## Si vacancy with 3 N in place of 3 C beside it near the interface of nitrided SiO2 on the polar faces of 4H-SiC, 3.2 Å into the 4H-SiC from interface 1, the Si face, (0001), of 4H-SiC against nitrided SiO2
DFT-r2SCAN results
remark: one site in one model; the defect moves or rebonds away from this site; its rebonding leaves an atom further out short of a bond; not checked against measurements
passivation reaction energy (negative if exothermic) exchanging atoms with N2 molecules and graphite (Fermi level at mid-gap of 4H-SiC): -9.50 eV